First-principles data

HSE06 predicts that CsKReS4 (P21/m) has a calculated band gap of 0.6 eV.
HSE06 gives monoclinic Y2WO6 a calculated band gap of 4.9 eV.
r2SCAN predicts that WRh3Ga2 (P4/mmm) has an interband ε2 (0.5 eV) of 25, an interband ε2 (0.75 eV) of 32, an interband ε2 (1 eV) of 32, an interband ε2 (1.25 eV) of 34, an interband ε2 (1.5 eV) of 32 and an interband ε2 (2 eV) of 26.
r2SCAN predicts that NiAu2 (I4/mmm) has a sizes of spin moments (with spin-orbit coupling, Ni) of 0.72 μB.
r2SCAN predicts that BaRuZn3 (Imma) has a unscreened plasma energy of free electrons of 2.98 eV, a least unscreened plasma energy over polarisations of 2.67 eV, a lowest plasmon of 11.59 eV, a plasmonic quality −ε1/ε2 at 633 nm of 0.31, a sunlight absorbed by an opaque piece of 50 % and a daylight through a 10 nm film of 45 %.
r2SCAN+U gives Tl4CePu3O12 (C2/m) a formation energy of -2.3 eV per atom.
r2SCAN+U gives Eu2Cu(SO4)2(OH)4 (P21/c) an electrons per atom (filled shells, Eu 5d) of 1.1, a band centre from the valence band top (filled shells, Eu 5d) of -4.39 eV, an electrons per atom (filled shells, Eu 4f) of 6.2, a band centre from the valence band top (filled shells, Eu 4f) of -1.20 eV, an electrons per atom (filled shells, Cu 3d) of 9.2 and a band centre from the valence band top (filled shells, Cu 3d) of -3.45 eV.
r2SCAN+rVV10 predicts that NaY2PaS6 (R3) has a mean Bader charge (Na) of 0.87 e, a mean Bader charge (Y) of 2.05 e, a mean Bader charge (Pa) of 2.37 e and a mean Bader charge (S) of -1.22 e.